hydroxylated α-Al2O3(1-102), with 4.1 terminal OH and 4.1 bridging OH per nm², after adsorbing 6.6 HCl per nm², reaction HCl(g) → HCl(surface, split or whole), 1.22 nm² supercell
functional: HSE06//r2SCAN+rVV10
remark: not checked against measurements; a rebuilt layer, which a real surface needn't reach; the starting surface has a lower form
mean energy change of the reaction on going from zero to this coverage: -1.13 eV
mean reaction energy between 4.9 nm⁻² and this coverage: -0.18 eV

4H-SiC(000-1), with one H on each top C atom, after replacing 6.1 H per nm² by Br, reaction H(surface) + HBr(g) → Br(surface) + H2(g), 0.98 nm² cell
functional: r2SCAN+rVV10
remark: this method missed its lab check on metals; on the hexagonally stacked one of this polytype's two terraces
mean energy change of the reaction on going from zero to this coverage: 0.81 eV
mean reaction energy between 3.1 nm⁻² and this coverage: 1.11 eV

I-covered Ir(100) at a coverage of 6.8 I atoms/nm², starting from the clean surface, reaction HI(g) → I(surface) + 1/2 H2(g), 1.18 nm² supercell
functional: RPBE//r2SCAN+rVV10
remark: r2SCAN+rVV10 missed its lab check
mean energy change of the reaction on going from zero to this coverage: -1.15 eV